crystal  symmetry  method  softest optical mode frequency at q = 0 (negative if unstable) [cm-1]
orthorhombic AgCu$_4$PtSn$_2$  Pmm2  PET-OMat-S (machine-learned potential)  69.42